Calculations on HfZr$_{6}$TiN$_{8}$ (space group P2/m, monoclinic) with SevenNet-l3i5 (machine-learned potential) yield a bulk modulus K of 243 GPa.

With PBEsol, we obtain for AuNi$_{3}$In$_{4}$ (space group P3m1, trigonal) (cell parameters taken from AuPd$_{3}$In$_{4}$) an average nearest-neighbour interatomic distance of 2.655 angstrom and a mean distance between the nickel site and the 6 closest atoms of 2.594 angstrom.

Calculations on Cu5HgSbO6 (space group P-31c) with SevenNet-0 (machine-learned potential) yield a formation energy of -0.6 eV/atom.

Calculations on Sr$_{2}$TiNbO$_{6}$ (space group P4/mmm, tetragonal) with PBEsol (remark: doubtful: it includes the strain energy of another functional's geometry) yield a formation energy of -3.2 eV/atom.